r2SCAN run on Zr2C (P4_2/mnm) finished: ΔHf = -0.67 eV atom⁻¹
r2SCAN run on La2MnIr4Si3 (P-4m2) finished: ΔHf = -1.02 eV atom⁻¹
r2SCAN run on Ag3Au2Zn4 (C2/m) finished: ΔHf = -0.13 eV atom⁻¹
r2SCAN run on Pd5PbSi (P4/mmm) finished: ΔHf = -0.50 eV atom⁻¹
r2SCAN run on Ca2PtAu (P2_1/m) finished: ΔHf = -0.93 eV atom⁻¹
r²SCAN+rVV10 run on C15H15MnN4O5 (P-1) finished: ΔHf = -0.29 eV atom⁻¹
r²SCAN+U run on K2Cu2(SO4)3 (P2_12_12_1) finished: ΔHf = -1.64 eV atom⁻¹
r2SCAN run on Ce6Mg23Ge (Fm-3m) finished: ΔHf = -0.14 eV atom⁻¹
r2SCAN run on NbGeSb (P4/nmm) finished: ΔHf = -0.37 eV atom⁻¹
r2SCAN run on Ag2Ga3Al3 (C2/m) finished: ΔHf = 0.12 eV atom⁻¹
r2SCAN run on Zn2In2Sn (P2/m) finished: ΔHf = 0.12 eV atom⁻¹
r2SCAN run on Ti4Pd2Pt3 (C2/m) finished: ΔHf = -0.83 eV atom⁻¹